According to PBEsol + harmonic transition-state theory on rescaled r2SCAN geometries and vibrations, Ar migration by the interstitial mechanism in MoN (Pnma) (at rest Ar takes a site of N and pushes that atom out, in the fastest direction, along [010], under 1 bar of Ar, as if the solution stayed dilute and no compound formed) (remark: not checked against measurements; the defect's cell may have distorted, which slightly raises its energy; the small cell strains the interstitial, raising its energy; the barrier along one axis is at rougher settings; one hop wasn't confirmed by a DFT saddle, so a barrier may be higher) has a log10 permeability in atoms/(m·s) at 100 °C of -191.3, a log10 permeability in atoms/(m·s) at 400 °C of -99.5 and a log10 permeability in atoms/(m·s) at 800 °C of -57.0.